crystal	symmetry	observed	functional	result
GaAlS3 (gallium aluminum sulfide)	No. 159	-	r2SCAN+rVV10	volumetric mass density 3.17 g/cm^3; formation energy with respect to competing phases 16 meV/atom; E_coh per atom 4.23 eV per atom
Ba2La2Bi3 intermetallic	No. 166	-	r2SCAN+rVV10	volumetric mass density 6.19 g/cm^3; formation energy with respect to competing phases 134 meV/atom; E_coh per atom 4.02 eV per atom; electronic density of states at the Fermi level N(E_F) 0.18 per eV per atom
monoclinic BaIrO3	C2/m	BaIrO3 (9R, C2/m): density = 8.84 g/cm³ (crystallographic density)	DFT (r2SCAN)	volumetric mass density 8.94 g/cm^3; formation energy with respect to competing phases 11 meV/atom; E_coh per atom 5.35 eV per atom; electronic density of states at the Fermi level N(E_F) 0.31 per eV per atom
BaMg2Bi2	P-3m1	density = 5.95 g/cm³ (Al2CaSi2 type, X-ray density)	r2SCAN+rVV10	volumetric mass density 5.93 g/cm^3; formation energy with respect to competing phases -99 meV/atom; E_coh per atom 2.98 eV per atom
ordered Na0.5Li0.5ScTe2	No. 160	-	r2SCAN+rVV10	volumetric mass density 4.83 g/cm^3; E_coh per atom 4.05 eV per atom
Sc2Zr7N10 (scandium zirconium nitride)	No. 194	-	DFT (r2SCAN)	volumetric mass density 6.25 g/cm^3; formation energy with respect to competing phases 105 meV/atom; E_coh per atom 6.90 eV per atom; electronic density of states at the Fermi level N(E_F) 0.35 per eV per atom
Pd2Cu10AgAu11 intermetallic	No. 115	-	DFT (r2SCAN)	volumetric mass density 14.63 g/cm^3; formation energy with respect to competing phases 1 meV/atom; E_coh per atom 3.74 eV per atom; electronic density of states at the Fermi level N(E_F) 0.26 per eV per atom
BaHfSe3	Pnma	-	DFT (r2SCAN)	volumetric mass density 6.66 g/cm^3; formation energy with respect to competing phases -21 meV/atom; E_coh per atom 5.14 eV per atom
MnTiTa13W13O77	No. 146	-	r2SCAN+rVV10	volumetric mass density 6.32 g/cm^3; formation energy with respect to competing phases 78 meV/atom; E_coh per atom 6.80 eV per atom
Ir3Pd9Al8Bi4 intermetallic	No. 111	-	DFT (r2SCAN)	volumetric mass density 10.36 g/cm^3; E_coh per atom 4.71 eV per atom; electronic density of states at the Fermi level N(E_F) 0.319 per eV per atom
LiMgScTe3 (lithium magnesium scandium telluride)	No. 182	-	r2SCAN+rVV10	volumetric mass density 4.99 g/cm^3; formation energy with respect to competing phases 43 meV/atom; E_coh per atom 3.76 eV per atom
ScZn3As3 (scandium zinc arsenide)	No. 186	-	DFT (r2SCAN)	volumetric mass density 5.48 g/cm^3; formation energy with respect to competing phases 30 meV/atom; E_coh per atom 3.02 eV per atom
SrY2Ge4O12	P4/nbm	-	DFT (r2SCAN)	volumetric mass density 4.69 g/cm^3; formation energy with respect to competing phases 41 meV/atom; E_coh per atom 5.70 eV per atom
Ba4Sb2Te	No. 9	-	r2SCAN+rVV10	volumetric mass density 5.37 g/cm^3; formation energy with respect to competing phases -47 meV/atom; E_coh per atom 4.01 eV per atom
Ta7Te4Se9	No. 146	-	r2SCAN+rVV10	volumetric mass density 9.07 g/cm^3; E_coh per atom 5.40 eV per atom
Y6CrO12 (yttrium chromium oxide)	No. 148	-	DFT (r2SCAN)	volumetric mass density 5.17 g/cm^3; E_coh per atom 6.65 eV per atom